{"compound": "PtNb2S4Se2", "space_group": "C2/m", "system": "neutral Nb vacancy, 27-atom cell, from the pure elements", "method": "optB88-vdW", "remark": "doubtful: it includes the strain energy of another functional's geometry", "formation energy [eV]": 6.18}
{"compound": "In5AlP4Sb2", "space_group": "P3m1", "system": "neutral Al-on-Sb antisite (site 2 of 2), 36-atom cell, from the pure elements", "method": "SevenNet-0 (machine-learned potential)", "formation energy [eV]": 0.91}
{"compound": "La4Ir3Cu", "space_group": "Pmm2", "system": "neutral Ir vacancy (site 1 of 3), 32-atom cell, from the pure elements", "method": "r2SCAN meta-GGA", "formation energy [eV]": 1.00}
{"compound": "monoclinic W2OF8", "space_group": "C2/m", "system": "neutral missing F atom (site 3 of 3), 33-atom supercell, elemental reference states", "method": "PET-MAD-S 1.6 (machine-learned potential)", "remark": "doubtful: it includes the strain energy of another functional's geometry", "formation energy [eV]": 4.71}